Calculated properties

Calculations on IrSr2O4 (I4/mmm, no. 139) with r2SCAN yield a V_zz at the Ir nucleus of -10.5 ×10²¹ V/m² and an EFG asymmetry parameter η at the Ir site of 0.00.